Calculated properties

PET-MAD (a learned potential) gives O/Pt(111) after exposure to 300 L of O₂ at 250 K a ΔE_ads for the last O atoms to adsorb of -0.794 eV and an average O adsorption energy of -1.48 eV.
the mean of r2SCAN and BEEF-vdW gives O_ads on Ir(111) covered with one monolayer of Pt and then dosed with 1000 L of O₂ at 250 K a ΔE_ads for the last O atoms to adsorb of -0.636 eV and an average O adsorption energy of -0.567 eV.
the mean of r2SCAN and BEEF-vdW predicts that oxygen on Co(0001), after 3 L of O2 at 350 K (remark: a bulk oxide is more stable) has a ΔE_ads for the last O atoms to adsorb of -2.20 eV and an average O adsorption energy of -2.55 eV.
PET-MAD (a learned potential) predicts that O/W(110) after exposure to 100 L of O₂ at 300 K has a ΔE_ads for the last O atoms to adsorb of -4.42 eV and an average O adsorption energy of -4.78 eV.
PET-MAD (a learned potential) gives O_ads on Ru(0001) covered with one monolayer of Pd and then dosed with 1 L of O₂ at 450 K a ΔE_ads for the last O atoms to adsorb of -1.71 eV and an average O adsorption energy of -1.78 eV.
PET-MAD (a learned potential) gives O_ads on Au(111) covered with one monolayer of Pd and then dosed with 3 L of O₂ at 350 K a ΔE_ads for the last O atoms to adsorb of -1.42 eV and an average O adsorption energy of -2.11 eV.
r2SCAN (VASP) gives O/Rh(111) after exposure to 30 L of O₂ at 300 K a ΔE_ads for the last O atoms to adsorb of -1.96 eV and an average O adsorption energy of -2.03 eV.
PET-MAD (a learned potential) predicts that O_ads on Pt(111) covered with one monolayer of Ru and then dosed with 14 L of O₂ at 400 K has a ΔE_ads for the last O atoms to adsorb of -2.50 eV and an average O adsorption energy of -3.53 eV.
r2SCAN (VASP) gives O/Ru(0001) after exposure to 3 L of O₂ at 300 K a ΔE_ads for the last O atoms to adsorb of -3.03 eV and an average O adsorption energy of -2.99 eV.
BEEF-vdW (VASP) predicts that O/Ag(111) after exposure to 30 L of O₂ at 400 K has a ΔE_ads for the last O atoms to adsorb of -0.248 eV and an average O adsorption energy of -0.335 eV.
PET-MAD (a learned potential) gives O/Pd(111) after exposure to 30 L of O₂ at 400 K a ΔE_ads for the last O atoms to adsorb of -0.945 eV and an average O adsorption energy of -1.74 eV.